amorphous indium-gallium oxide (1:1 In:Ga), O atom (bonded to 1 In and 2 Ga; 3.03 Å from the defect) at an O vacancy (charge +2; the missing O was bonded to 1 In and 2 Ga; nearest metals In at 2.2 Å, Ga at 2.4 Å, Ga at 2.8 Å, In at 2.9 Å and In at 3.4 Å) by DFT (r2SCAN) (remark: not checked against measurements; a learned potential made the glass; includes a lasting rearrangement of the glass; without the cell's charged background, about 0.2 eV higher per unit of positive charge; with the core hole its sign may differ) -> O 1s binding energy shift in the initial-state approximation, relative to the O mean in the pristine film -0.31 eV, initial-state contribution to the O 1s binding energy shift, referenced to the same atom with no defect present 0.17 eV